First-principles data

Ti₂CrSi₂ (titanium chromium silicide) in P4/mbm / HSE06 / ΔE_f -0.5 eV per atom
La₃Pt₄Ge₂ (lanthanum platinum germanide) in C2/m / PBEsol / lattice parameter a 11.13 angstrom / b 4.321 angstrom / cell length c 8.623 angstrom